Computed values

pyrite-type PdSb2, r2SCAN-optimized geometry; GGA-PBEsol; average carrier speed at the Fermi level: 5.39 ×10⁵ m/s
O vacancy at the 180° domain wall on (100) in polar orthorhombic (Pca2₁) ZrO2, with the tetragonal pattern reversed and the polar layers in register, charge +2, defect at (0.25, 0.75, 0.25) of the non-polar parent's cell, 3-fold O site, one defect per 51 Å² of wall; r²SCAN+rVV10 (remark: not checked against measurements; the wall slides freely from some places; the wall is held partway through a step, so it depends on the defects' spacing; uncorrected for its images' field, which can attract the wall); defect–wall interaction energy, with attraction counted as positive: 1.056 eV
N_O in amorphous Ga-Zn oxide (Ga:Zn = 5:1), 3-fold O site, pre-defect bonds to Ga of 1.81/1.87/1.96 Å; r²SCAN (remark: a learned potential made the glass; not checked against measurements, and a related check on crystals missed; a single hole may be bound too weakly; one site in one model); effective correlation energy U: 0.13 eV
amorphous indium gallium zinc oxide with an atomic ratio of In:Ga:Zn = 2:1:1, Ga atom (bonded to 4 O; 2.79 Å from the defect) at interstitial H (charge -1; as a hydroxyl; nearest metals Zn at 2.5 Å, Zn at 2.6 Å, In at 2.6 Å, In at 2.8 Å and Ga at 2.8 Å); r²SCAN (remark: such values missed their lab check; a learned potential made the glass; metals trap two of the electrons, and in HSE06 such forms are almost never as stable as charge +1; includes a lasting rearrangement of the glass); quadrupole interaction constant C_Q of the ⁷¹Ga nucleus: 25.8 MHz; asymmetry parameter of the nuclear quadrupole interaction: 0.40
surface-hydroxylated m-HfO2(-111) (2.3 OH_t and 2.3 OH_br per nm²), surface O atom (bonded to Hf, and to Hf of the adsorbate; accepting an H bond from O; level with the adsorbate-free surface's top heavy atom) beside the adsorbed product of the step O-H* + Hf(MeCp)2Me(OMe) → O-Hf(MeCp)Me(OMe)* + MeCpH, surface concentration Γ = 0.76 nm⁻²; r²SCAN+rVV10 (remark: the product may have lower forms); length of the O–Hf bond: 2.01 Å; surface–adsorbate O–Hf bond length: 1.94 Å; H-to-acceptor distance in the hydrogen bond received from oxygen: 1.83 Å
gaseous Zr(NMe2)3⁻, singlet, anion of: tris(dimethylamido)zirconium; ωB97X-D3(BJ) (remark: more diffuse functions might bind the anion more); Zr(center)–N(ligand) distance: 2.073 Å; θ(N–Zr–N): 120 degrees
interstitial H in amorphous In-Ga-Zn oxide (In:Ga:Zn = 4:2:3), charge +1, as a hydroxyl whose O is bonded to Zn at 2.04 Å, In at 2.24 Å, In at 2.25 Å, with the next O 1.63 Å from H; r²SCAN (remark: a learned potential made the glass; this method's wavenumbers just missed their lab check); harmonic wavenumber of the O–H stretching mode: 3052 cm-1; r(O–H): 0.998 Å; Bader atomic charge of H: 0.62 e
sinoite (Si2N2O), oxygen-site vacancy, q = -2; r²SCAN (remark: such values missed their lab check; the frozen core may make Si's shifts 10 to 20% too large); initial-state chemical shift of the silicon 2p binding energy for one atom 1.2 Å from the centre of the defect, referenced to the perfect lattice: -2.44 eV; initial-state chemical shift of the silicon 2p binding energy for one atom 1.3 Å from the centre of the defect, referenced to the perfect lattice: -1.70 eV; initial-state chemical shift of the silicon 2p binding energy for one atom 3.0 Å from the centre of the defect, referenced to the perfect lattice: -1.96 eV; initial-state chemical shift of the silicon 2p binding energy for one atom 3.3 Å from the centre of the defect, referenced to the perfect lattice: -1.29 eV; Si 2p BE shift vs. the defect-free crystal in the initial-state approximation (single atom 3.6 Å from the defect centre, 3rd highest in value of 3 environments at this distance): -1.48 eV; initial-state Si 2p core-level shift (ΔBE) from pristine bulk for one atom in the shell 3.6 Å from the defect center, ranked 2nd of the shell's 3 site classes by decreasing value: -1.34 eV